PBEsol predicts that Mg6OsS6O2 (I4/mmm) has a net magnetic moment μ of 0.13 μB/atom.
r²SCAN gives Mn2SiGe (P21) (under biaxial strain of -0.8% in the (001) plane) (remark: doubtful) a strain energy per atom of 1.665 meV/atom and a mean in-plane stress σ∥ (positive = tensile) of -2.601 GPa.
rev-vdW-DF2 gives TiNbSe2Te2 (C2/m) a volume of 24.6 Å^3/atom.
PBEsol predicts that VFe2Pt2 (C2/m) (+2% [010] uniaxial strain) (remark: doubtful) has a net magnetic moment μ of 0.88 μB/atom.
BLYP predicts that NaMnSi2O6 (C2/c) (spins alternating (001) planes) has a net magnetic moment μ of 0.00 μB/atom.
HSE06 gives BaNb6O16 (Amm2) a volume of 13.0 Å^3/atom.
PBEsol+D3(BJ) gives C6H12N2S4 (P-1) a Voigt–Reuss–Hill shear modulus of 9.33 GPa, a Young's modulus (Voigt–Reuss–Hill average) of 23.97 GPa and a Poisson's ratio from the Hill-averaged bulk and shear moduli of 0.285.
r²SCAN gives CuNiAl (P3m1) a bulk modulus of 147 GPa.
PBEsol gives Eu2BiSb2 (Immm) (at 2 GPa) an a-axis length of 4.363 angstrom, a b of 7.582 angstrom, a unit cell dimension c of 8.636 angstrom, a density of 8.793 g/cm3, an average nearest-neighbor distance ⟨dNN⟩ of 3.143 angstrom and a distance from europium to the closest atom in its first coordination shell of 3.250 angstrom.
PBEsol predicts that Ta5Mn4Ni (P4/mmm) has an electronic DOS in a window of about ±0.2 eV centered on the Fermi energy of 0.613 states/eV per atom, a Voigt–Reuss–Hill shear modulus of 87.77 GPa, a Young's modulus (Voigt–Reuss–Hill average) of 235.8 GPa, a single-crystal elastic constant C11 of 425.6 GPa, a single-crystal elastic constant C12 of 147.1 GPa and a single-crystal elastic constant C13 of 188.5 GPa.
HSE06+D3(BJ) gives NbW2MoS8 (Pmm2) (+3.6% shear strain between [001] and [100]) a calculated band gap of 0.00 eV.
r²SCAN gives Fe3Ir8 (C2/m) ([001]–[010] shear strain: +2.25%) a net magnetic moment μ of 0.89 μB/atom.
WC gives Co3Ni7 (C2/m) a net magnetic moment μ of 0.97 μB/atom.
optB88-vdW gives ScCu3O6 (Cmmm) an electronic DOS in a window of about ±0.2 eV centered on the Fermi energy of 0.670 states/eV per atom.
WC gives Ti4Cu3 (I4/mmm) (at the lattice parameters of Ti4Ag3) an electronic DOS in a window of about ±0.2 eV centered on the Fermi energy of 0.814 states/eV per atom.
HSE06 predicts that K2MoOCl5 (I4mm) (remark: doubtful) has a me* of 1.89 m₀.